Relaxed structures from a DFT study of these cases:
- a regular As-As bond with added 2 F near the interface of Al2O3 on As-terminated In0.5Ga0.5As(001)
- a regular As-As bond near the interface of Al2O3 on As-terminated In0.5Ga0.5As(001)

They can include metastable forms and reference structures, such as a clean host or a free molecule. Learned potentials proposed many of the starting structures, and made any amorphous part.

A periodic cell (Al58As56F2Ga24H4In24O81), relaxed in HSE06:
249
Lattice="11.849 0 0 0 11.7451 0 -0.5169 -0.4714 31.2563" pbc="T T T"
As 1.147 0.798 0.448
As 8.698 1.856 0.406
As 10.624 4.708 0.442
H 5.29 5.023 0.367
As 7.252 6.52 0.411
As 0.619 6.374 0.452
As 3.588 9.266 0.619
As 11.247 10.805 0.624
In 5.905 8.53 1.63
Ga 9.208 -0.012 1.847
In 11.729 2.787 1.83
Ga 2.697 5.719 1.798
In 0.133 8.543 1.819
Ga 2.921 11.294 1.801
In 6.562 2.255 1.905
Ga 8.961 5.668 2.004
As 4.374 1.223 3.05
As 7.608 10.095 3.026
As 4.271 7.101 3.231
As 1.598 4.115 3.307
As 10.23 7.277 3.348
As 7.531 4.189 3.384
As 1.578 10.005 3.448
As 10.353 1.344 3.53
In 5.939 11.486 4.59
Ga 3.043 2.682 4.682
In -0.02 5.667 4.706
Ga 8.812 8.688 4.73
In 5.814 5.641 4.752
Ga 3.002 8.548 4.802
Ga 8.875 2.761 4.894
In 0.018 11.496 4.909
As 7.443 1.22 6.193
As 1.669 1.271 6.22
As 4.3 4.138 6.236
As 1.558 7.115 6.216
As 7.442 7.17 6.159
As 4.37 10.083 6.184
As 10.247 4.269 6.265
As 10.174 10.065 6.271
In 0.01 2.739 7.653
In 5.892 2.688 7.707
Ga 2.897 5.634 7.653
Ga 8.815 5.736 7.663
In -0.051 8.576 7.696
In 5.9 8.612 7.698
Ga 2.992 11.536 7.68
Ga 8.817 11.551 7.686
As 10.204 1.29 9.091
As 7.449 4.248 9.121
As 4.255 7.123 9.094
As 1.557 10.087 9.118
As 4.295 1.255 9.199
As 1.538 4.221 9.155
As 10.163 7.164 9.175
As 7.461 10.109 9.168
Ga 8.84 2.775 10.544
Ga 2.899 2.755 10.604
In -0.118 5.646 10.609
In 5.809 5.679 10.605
Ga 2.889 8.572 10.57
Ga 8.811 8.662 10.639
In -0.065 11.564 10.568
In 5.889 11.548 10.68
As 1.47 1.343 12.035
As 1.462 7.139 12.037
As 7.384 7.184 12.048
As 4.279 10.005 12.039
As 7.475 1.379 12.06
As 4.228 4.213 12.107
As 10.164 4.165 12.096
As 10.194 10.147 12.085
Ga 2.875 -0.198 13.334
Ga 8.731 5.675 13.439
Ga 8.861 -0.043 13.521
Ga 2.754 5.641 13.52
In -0.094 8.621 13.536
In -0.092 2.744 13.642
In 5.882 2.804 13.59
In 5.833 8.591 13.642
As 4.199 1.231 14.812
As 1.492 10.229 14.848
As 10.041 7.128 14.888
As 7.482 10.249 14.909
As 4.072 7.092 14.976
As 7.367 4.404 15.084
As 10.19 1.326 15.195
As 1.438 4.23 15.169
Ga 2.898 8.838 16.301
Ga 8.853 8.768 16.334
In 5.684 -0.22 16.365
Ga 2.817 2.498 16.426
Ga 8.744 2.931 16.495
In 11.571 5.772 16.504
In 5.566 5.693 16.614
In -0.032 11.491 16.634
As 0.794 7.961 17.517
As 6.617 7.973 17.503
H 8.441 0.336 17.762
As 2.163 0.561 17.813
As 7.33 1.369 17.757
As 4.576 3.491 17.796
As 10.701 9.454 17.946
As 4.72 9.602 17.863
As 9.963 4.538 18.236
H 1.123 7.672 18.967
Al 2.967 3.974 19.422
O 9.563 -0.241 19.726
O 1.364 4.678 19.713
Al -0.207 3.755 19.836
O 6.842 5.922 19.817
O -0.054 1.968 19.931
Al 6.882 7.87 19.9
Al 8.595 5.743 19.973
Al 1.522 1.067 20.081
Al 7.413 1.766 20.179
O 6.899 9.638 20.184
O 4.474 0.39 20.306
O 8.73 7.516 20.394
Al 10.348 1.063 20.476
O 9.081 2.352 20.5
O 3.771 5.202 20.527
Al 8.279 10.7 20.509
Al 5.572 10.844 20.585
Al 4.461 2.008 20.725
O 2.691 2.532 20.659
O 6.061 2.829 20.688
O 7.07 0.191 20.925
Al 5.428 5.777 20.851
Al 2.078 5.879 20.997
O 5.403 7.541 21.056
O 1.057 -0.092 21.283
O 2.581 7.559 21.365
O 0.334 6.421 21.531
O 11.093 3.881 21.552
O 8.696 4.992 21.602
Al 9.771 8.287 21.662
O 11.467 8.915 21.827
O 9.064 9.915 21.885
Al 9.272 3.345 21.987
Al 4.093 8.346 21.974
O 4.671 10.065 21.978
O 10.431 0.759 22.253
Al 1.02 7.881 22.337
Al 6.131 3.366 22.437
O 6.185 5.162 22.378
Al 0.552 10.428 22.362
O 4.372 2.703 22.466
O 1.929 4.803 22.451
O 7.737 2.577 22.633
Al 0.128 5.025 22.567
Al 2.658 3.233 22.66
Al 7.858 5.925 22.919
O 9.201 7.212 22.983
O 1.841 9.424 23.005
O 1.173 2.481 23.234
Al 9.64 10.9 23.233
Al 11.353 1.881 23.272
Al 4.718 11.021 23.536
O 10.037 3.022 23.629
O 5.816 0.787 23.743
O 4.042 7.743 23.678
O 11.319 10.754 23.82
O 8.399 0.104 24.039
Al 7.373 1.554 24.042
O 1.191 7.289 24.017
O 3.467 0.56 24.066
O 11.356 5.209 24.241
O 7.009 7.093 24.193
O 6.075 3.179 24.288
O 6.046 10.057 24.338
Al 4.566 1.992 24.404
O 8.249 4.886 24.385
Al 2.509 8.576 24.507
O 8.937 9.505 24.515
O 3.154 3.35 24.557
Al 8.694 7.782 24.6
Al 9.902 4.301 24.849
Al 5.32 7.193 24.751
O 3.67 10.006 24.789
O -0.082 1.44 24.936
Al 7.605 10.524 24.954
Al 1.438 2.465 25.111
Al 6.631 4.624 25.133
Al 0.78 6.055 25.24
O 5.071 5.489 25.265
Al -0.21 -0.222 25.378
Al 2.926 -0.255 25.603
Al 3.529 4.646 25.77
O 7.745 1.675 25.875
O 2.443 5.964 25.863
Al 5.21 9.883 25.941
O 9.427 7.06 25.962
O 1.266 10.822 25.964
O 0.883 3.789 26.119
O 2.348 1.364 26.172
O 4.844 2.094 26.24
O 5.251 8.128 26.259
O 2.141 8.501 26.261
O 9.784 3.465 26.397
O 10.256 0.12 26.468
Al 9.39 1.697 26.614
O 6.977 10.312 26.58
O 6.774 4.113 26.788
O 0.237 6.764 26.763
O 4.3 11.153 26.814
Al 6.443 2.363 26.879
Al 10.571 7.596 27.132
O 11.073 9.306 27.191
Al 1.057 9.594 27.308
Al 3.326 2.098 27.422
O 3.263 3.907 27.422
Al 2.066 7.038 27.39
Al 1.047 3.742 27.873
Al 10.496 10.844 27.947
Al 5.148 7.674 27.992
Al 9.617 3.768 28.245
O 3.753 6.617 28.156
Al 7.56 10.114 28.248
O 9.21 2.026 28.352
Al 6.683 4.92 28.376
O 6.551 6.665 28.388
O 8.303 8.588 28.41
O 0.31 11.143 28.435
O 1.651 2.131 28.532
O 6.716 2.124 28.609
O 11.282 4.166 28.605
O 1.558 5.43 28.584
O 1.701 8.495 28.615
O 8.925 11.205 28.648
Al 4.63 11.267 28.577
O 4.245 1.36 28.716
O 8.421 5.003 28.703
O 10.317 6.837 28.731
O 4.634 9.22 28.712
Al 8.438 6.934 28.938
Al 3.472 5.04 28.957
O 6.416 11.272 29.006
O 5.228 4.214 29.061
O 2.868 11.053 29.178
Al 1.451 0.466 29.278
Al 7.883 0.87 29.289
Al -0.151 5.787 29.286
Al 5.249 2.509 29.566
Al 3.006 9.284 29.556
H 10.258 10.139 30.46
F 8.209 7.06 30.684
F 5.182 1.839 31.101
As 3.333 4.195 31.242

A periodic cell (Al58As56F2Ga24H4In24O81), relaxed in HSE06:
249
Lattice="11.849 0 0 0 11.7451 0 -0.5169 -0.4714 31.2563" pbc="T T T"
As 4.184 4.601 0.138
H 5.309 5.648 0.247
As 8.159 1.931 0.327
As 1.009 0.798 0.421
As 10.612 4.802 0.4
As 7.232 6.737 0.397
As 0.679 6.399 0.472
As 3.493 9.31 0.632
As 11.028 10.87 0.592
In 5.886 2.755 1.555
In 5.804 8.633 1.648
Ga 8.849 0.064 1.755
In 11.65 2.834 1.776
In 0.026 8.6 1.776
Ga 2.76 11.322 1.794
Ga 2.693 5.643 1.864
Ga 8.882 5.727 1.948
As 4.195 1.278 3.005
As 7.47 10.148 3.056
As 7.37 4.207 3.225
As 4.203 7.129 3.228
As 1.483 4.112 3.322
As 10.136 7.327 3.31
As 10.17 1.372 3.367
As 1.455 10.026 3.435
In 5.827 11.599 4.541
Ga 2.916 2.686 4.692
In 5.764 5.66 4.715
In 11.724 5.725 4.679
Ga 8.723 8.727 4.715
Ga 8.719 2.788 4.759
Ga 2.9 8.575 4.778
In 11.709 11.56 4.807
As 7.355 7.205 6.135
As 4.272 10.142 6.125
As 1.519 1.284 6.187
As 7.345 1.281 6.155
As 4.214 4.17 6.193
As 10.109 4.285 6.169
As 1.467 7.144 6.197
As 10.082 10.118 6.235
In -0.118 2.788 7.603
Ga 2.818 5.66 7.625
Ga 8.73 5.758 7.623
Ga 2.878 11.558 7.64
In 5.8 2.737 7.685
In 11.711 8.624 7.663
In 5.803 8.666 7.651
Ga 8.72 11.596 7.651
As 10.117 1.322 9.063
As 1.446 4.243 9.11
As 7.373 4.279 9.099
As 4.18 7.157 9.058
As 10.087 7.188 9.132
As 1.474 10.111 9.098
As 7.377 10.14 9.132
As 4.203 1.277 9.151
In -0.141 -0.145 10.544
Ga 8.765 2.803 10.526
Ga 2.819 8.597 10.548
Ga 2.817 2.779 10.566
In 5.739 5.719 10.58
In 11.663 5.681 10.58
Ga 8.737 8.687 10.604
In 5.808 11.583 10.645
As 1.409 1.365 12.014
As 7.407 1.398 12.036
As 1.402 7.16 12.017
As 7.326 7.207 12.028
As 4.218 10.028 12.013
As 4.165 4.231 12.071
As 10.107 4.188 12.068
As 10.128 10.164 12.055
Ga 2.823 -0.174 13.317
Ga 8.68 5.694 13.42
Ga 8.801 -0.026 13.499
Ga 2.705 5.66 13.498
In -0.151 8.647 13.518
In -0.145 2.771 13.624
In 5.825 2.829 13.57
In 5.78 8.622 13.622
As 4.16 1.244 14.799
As 1.45 10.244 14.832
As 9.996 7.14 14.873
As 7.433 10.269 14.898
As 4.033 7.107 14.953
As 7.331 4.413 15.07
As 10.148 1.336 15.173
As 1.399 4.246 15.15
Ga 8.808 8.782 16.317
Ga 2.869 8.855 16.284
In 5.646 -0.2 16.373
Ga 2.793 2.523 16.417
Ga 8.712 2.934 16.49
In 11.536 5.788 16.489
In -0.062 -0.236 16.624
In 5.536 5.715 16.596
As 0.761 7.977 17.498
As 6.59 7.984 17.505
H 8.427 0.335 17.756
As 2.144 0.577 17.799
As 7.317 1.37 17.776
As 4.576 3.505 17.766
As 10.665 9.468 17.924
As 4.688 9.606 17.857
As 9.976 4.522 18.236
H 1.085 7.683 18.949
Al 3.001 3.967 19.432
O 9.584 -0.233 19.733
O 1.399 4.672 19.725
Al -0.174 3.751 19.839
O 6.865 5.926 19.816
Al 6.907 7.871 19.905
O -0.019 1.963 19.958
Al 8.617 5.738 19.977
Al 1.557 1.058 20.091
Al 7.443 1.764 20.209
O 6.922 9.643 20.192
O 4.513 0.378 20.323
O 8.763 7.511 20.389
Al 10.381 1.057 20.494
O 9.116 2.345 20.516
O 3.808 5.196 20.534
Al 8.314 10.693 20.522
Al 5.613 10.846 20.641
O 2.736 2.52 20.666
O 6.084 2.825 20.71
Al 4.495 1.99 20.763
Al 5.461 5.777 20.864
O 7.111 0.187 20.964
Al 2.12 5.873 21.014
O 5.442 7.542 21.08
O 1.12 -0.115 21.292
O 2.632 7.545 21.408
O 11.119 3.899 21.546
O 0.383 6.419 21.549
O 8.716 4.985 21.604
Al 9.817 8.266 21.662
O -0.333 8.899 21.855
O 9.112 9.893 21.88
Al 9.314 3.348 21.995
Al 4.14 8.337 22.018
O 4.71 10.063 22.025
O 10.487 0.733 22.265
O 6.215 5.163 22.391
Al 1.068 7.862 22.384
Al 0.611 10.412 22.378
O 4.407 2.686 22.496
Al 6.162 3.37 22.471
O 1.968 4.787 22.46
O 7.768 2.577 22.636
Al 0.168 5.017 22.575
Al 2.692 3.22 22.683
Al 7.891 5.911 22.935
O 9.232 7.197 22.982
O 1.893 9.408 23.044
O 1.217 2.457 23.25
Al 9.696 10.858 23.238
Al 11.401 1.853 23.297
O 10.088 3.003 23.626
Al 4.753 11.008 23.592
O 4.102 7.743 23.728
O 5.854 0.781 23.772
O 11.374 10.735 23.835
O 8.43 0.051 24.002
Al 7.438 1.515 24.015
O 3.505 0.554 24.121
O 1.246 7.261 24.06
O 11.401 5.199 24.242
O 7.063 7.066 24.246
O 6.11 3.19 24.329
Al 4.603 1.989 24.431
O 8.303 4.868 24.387
O 6.079 10.034 24.377
Al 2.562 8.563 24.545
O 8.99 9.473 24.527
O 3.187 3.335 24.569
Al 8.767 7.747 24.619
Al 9.957 4.288 24.849
Al 5.375 7.186 24.812
O 3.719 10.007 24.862
O -0.02 1.416 24.962
Al 7.652 10.491 24.956
Al 1.499 2.445 25.148
Al 6.704 4.634 25.193
O 5.125 5.475 25.317
Al 0.839 5.992 25.277
Al -0.156 -0.247 25.394
Al 2.981 -0.245 25.673
O 7.843 1.678 25.801
Al 3.583 4.614 25.784
O 2.513 5.946 25.893
O 9.55 7.014 25.945
Al 5.263 9.882 26.008
O 1.322 10.816 25.992
O 0.894 3.798 26.102
O 2.408 1.367 26.26
O 4.865 2.102 26.27
O 5.316 8.117 26.325
O 2.194 8.489 26.289
O 9.866 3.44 26.384
O 10.3 0.096 26.471
Al 9.451 1.69 26.612
O 7.036 10.327 26.591
Al 6.511 2.365 26.764
O 6.888 4.097 26.834
O 0.321 6.716 26.815
O 4.366 11.177 26.892
Al 10.65 7.572 27.15
O 11.135 9.288 27.168
Al 1.106 9.579 27.322
O 3.165 3.841 27.397
Al 2.133 7.035 27.41
Al 3.434 2.053 27.546
Al 1.139 3.711 27.863
Al 10.543 10.811 27.937
Al 5.206 7.619 28.06
Al 9.7 3.776 28.209
O 3.788 6.581 28.197
Al 7.621 10.059 28.243
O 8.399 8.545 28.307
O 6.762 1.884 28.385
O 9.283 2.023 28.357
O 0.351 11.109 28.447
Al 6.789 4.836 28.532
O 6.6 6.611 28.489
O 1.72 2.1 28.611
O 11.367 4.148 28.597
O 8.585 5.095 28.569
O 1.744 8.486 28.634
O 1.648 5.374 28.671
O 8.978 11.172 28.654
Al 4.713 11.297 28.665
O 5.133 4.167 28.831
O 10.435 6.877 28.779
O 4.662 9.167 28.764
O 4.379 1.411 28.945
Al 3.512 4.948 28.876
Al 8.521 6.918 28.917
O 6.479 11.145 29.07
Al 7.925 0.822 29.215
O 2.92 11.07 29.207
Al 1.469 0.439 29.301
Al -0.082 5.764 29.292
Al 5.619 2.584 29.593
Al 3.043 9.287 29.565
F 7.042 3.712 30.018
H 10.229 10.06 30.406
F 8.27 7.164 30.664

A periodic cell (Al58As56F2Ga24H4In24O81, charge -1, net moment 1 μB), relaxed in HSE06:
249
Lattice="11.849 0 0 0 11.7451 0 -0.5169 -0.4714 31.2563" pbc="T T T"
As 3.894 4.665 0.017
As 8.753 1.815 0.328
As 7.96 7.132 0.262
As 1.185 0.766 0.445
H 5.313 5.069 0.373
As 10.739 4.663 0.472
As 0.7 6.368 0.509
As 3.629 9.261 0.573
As 11.287 10.786 0.634
In 6.009 8.572 1.434
Ga 9.245 -0.012 1.816
Ga 2.78 5.738 1.82
In 0.195 8.546 1.834
Ga 2.991 11.294 1.774
In 6.659 2.27 1.86
In -0.012 2.755 1.85
Ga 9.1 5.718 1.929
As 4.453 1.237 3.013
As 7.66 10.09 2.993
As 4.388 7.16 3.156
As 1.681 4.119 3.319
As 7.607 4.257 3.288
As 10.315 7.281 3.377
As 1.652 10.023 3.436
As 10.391 1.346 3.506
In 6.005 11.494 4.554
Ga 3.121 2.68 4.664
In 0.061 5.662 4.712
In 5.879 5.667 4.684
Ga 8.859 8.694 4.707
Ga 8.928 2.816 4.826
Ga 3.098 8.562 4.754
In 0.071 11.509 4.88
As 7.507 1.254 6.139
As 7.493 7.175 6.135
As 1.727 1.277 6.196
As 4.379 4.16 6.196
As 10.299 4.277 6.248
As 1.645 7.137 6.186
As 4.435 10.102 6.161
As 10.228 10.075 6.242
In 0.062 2.741 7.624
Ga 2.965 5.642 7.62
Ga 8.866 5.747 7.637
Ga 8.87 11.574 7.641
In 5.951 2.7 7.67
In 0.011 8.584 7.656
In 5.953 8.619 7.67
Ga 3.044 11.542 7.654
As 10.253 1.299 9.065
As 1.593 4.231 9.117
As 7.499 4.256 9.098
As 4.309 7.132 9.072
As 10.217 7.177 9.141
As 1.605 10.096 9.092
As 7.513 10.126 9.129
As 4.345 1.271 9.164
Ga 8.884 2.779 10.518
Ga 2.932 8.576 10.541
In -0.021 11.569 10.542
Ga 2.943 2.763 10.575
In -0.073 5.647 10.571
In 5.853 5.679 10.583
Ga 8.856 8.673 10.604
In 5.934 11.558 10.641
As 1.508 1.356 12.009
As 7.511 1.386 12.032
As 1.503 7.137 12
As 7.429 7.188 12.017
As 4.319 10.018 12
As 4.268 4.216 12.086
As 10.206 4.173 12.063
As 10.23 10.156 12.054
Ga 2.913 -0.191 13.303
Ga 8.764 5.668 13.415
Ga 8.89 -0.038 13.495
Ga 2.783 5.64 13.497
In -0.062 8.615 13.492
In -0.062 2.754 13.621
In 5.918 2.803 13.573
In 5.864 8.597 13.599
As 4.232 1.23 14.791
As 10.068 7.136 14.849
As 1.517 10.226 14.797
As 4.097 7.111 14.932
As 7.507 10.248 14.874
As 7.404 4.399 15.067
As 10.206 1.337 15.167
As 1.463 4.236 15.151
In 5.716 -0.228 16.341
Ga 8.866 8.763 16.302
Ga 2.924 8.855 16.268
Ga 2.845 2.49 16.414
Ga 8.77 2.929 16.513
In -0.264 5.787 16.48
In 5.58 5.704 16.567
In -0.013 11.492 16.574
As 0.804 7.986 17.486
As 6.642 7.969 17.489
H 8.466 0.313 17.812
As 2.172 0.523 17.765
As 7.346 1.341 17.757
As 4.586 3.545 17.755
As 4.743 9.596 17.837
As 10.703 9.473 17.902
As 9.971 4.57 18.209
H 1.129 7.702 18.938
Al 2.969 3.998 19.4
O 1.378 4.749 19.699
O -0.082 2.077 19.783
O 6.824 5.892 19.797
O 9.654 -0.26 19.938
Al -0.198 3.852 19.851
Al 6.901 7.853 19.892
Al 1.442 1.124 19.983
Al 8.568 5.646 19.978
Al 7.373 1.764 20.179
O 6.934 9.63 20.201
O 4.483 0.348 20.338
O 8.997 2.435 20.386
O 8.726 7.437 20.384
Al 10.351 1.204 20.464
O 2.68 2.5 20.466
O 3.759 5.229 20.509
Al 8.311 10.693 20.614
Al 5.611 10.839 20.635
O 5.993 2.765 20.724
Al 4.376 1.96 20.777
Al 5.415 5.759 20.832
O 7.089 0.184 20.962
Al 2.08 5.925 20.987
O 5.418 7.529 21.054
O 0.835 0.002 21.188
O 2.579 7.62 21.343
O 0.337 6.484 21.534
O 11.149 3.959 21.571
O 8.665 4.882 21.592
Al 9.745 8.178 21.654
O 11.393 8.928 21.808
Al 9.325 3.2 22.048
Al 4.114 8.349 21.965
O 8.969 9.769 21.989
O 4.713 10.055 22.025
O 10.356 1.416 22.21
O 6.146 5.114 22.35
Al 1.013 7.97 22.293
Al 0.424 10.495 22.278
O 4.267 2.715 22.473
Al 6.117 3.303 22.456
O 1.953 4.904 22.477
Al 0.131 5.111 22.616
O 7.737 2.491 22.678
Al 2.67 3.387 22.885
Al 7.803 5.831 22.857
O 1.759 9.554 22.943
O 9.149 7.124 22.989
Al 11.314 2.203 23.386
O 1.179 2.611 23.353
Al 9.473 10.448 23.502
Al 4.701 11.023 23.584
O 5.795 0.784 23.707
O 3.978 7.783 23.663
O 11.159 10.852 23.722
O 10.022 3.34 23.776
Al 7.408 1.391 24.021
O 1.144 7.452 23.999
O 8.332 -0.137 24.13
O 3.454 0.583 24.098
O 6.912 7.094 24.2
O 5.977 3.199 24.268
O 11.424 5.347 24.292
Al 4.564 1.992 24.439
O 8.117 4.942 24.391
Al 2.443 8.68 24.482
O 5.982 10.069 24.465
O 3.152 3.389 24.66
Al 8.625 7.513 24.662
O 8.866 9.262 24.728
Al 5.227 7.206 24.754
O 3.61 10.031 24.796
O -0.149 1.509 24.967
Al 9.837 4.669 25.022
Al 6.513 4.643 25.099
Al 1.4 2.476 25.215
Al 7.534 10.348 25.163
Al -0.28 -0.169 25.308
O 4.962 5.513 25.265
Al 0.69 6.324 25.279
Al 2.876 -0.235 25.613
O 7.759 1.677 25.815
Al 3.439 4.712 25.848
O 9.558 6.633 25.848
O 2.314 5.996 25.909
O 1.187 10.829 25.865
Al 5.105 9.841 26.041
O 2.323 1.357 26.227
O 2.086 8.52 26.244
O 4.851 2.046 26.254
O 0.856 3.718 26.26
O 5.107 8.084 26.272
O 10.193 0.125 26.414
Al 9.417 1.775 26.547
O 9.724 3.572 26.453
O 6.707 4.128 26.744
O 6.891 10.066 26.742
Al 6.458 2.366 26.841
O 4.237 11.177 26.822
O 0.138 6.877 26.86
O 11.015 9.311 27.13
Al 0.969 9.587 27.248
Al 10.316 7.611 27.275
Al 3.332 2.115 27.449
Al 1.978 7.071 27.445
O 3.31 3.927 27.466
O 8.671 8.305 27.948
Al 10.464 10.847 27.887
Al 0.983 3.702 27.978
Al 5.082 7.68 28.021
O 3.678 6.635 28.205
O 9.222 1.956 28.304
Al 9.575 3.737 28.288
Al 6.655 4.94 28.314
O 6.512 6.686 28.352
Al 7.589 9.853 28.402
O 0.285 11.164 28.377
O 1.662 2.129 28.596
O 6.753 2.172 28.57
O 1.514 5.394 28.638
O 1.646 8.553 28.607
O 4.553 9.259 28.644
Al 4.644 11.31 28.574
O 4.264 1.4 28.738
O 11.238 4.097 28.715
O 8.36 4.959 28.739
O 8.916 11.05 28.667
O 6.422 -0.401 28.909
O 10.298 6.734 28.889
Al 3.445 5.046 28.997
O 5.255 4.266 29.113
Al 8.381 6.899 29.064
Al 7.84 0.777 29.202
O 2.864 11.105 29.195
Al 1.427 0.458 29.266
Al -0.174 5.726 29.372
Al 5.304 2.543 29.54
Al 2.965 9.336 29.517
F 7.096 8.953 29.765
H 10.316 10.123 30.468
F 5.256 1.913 31.093
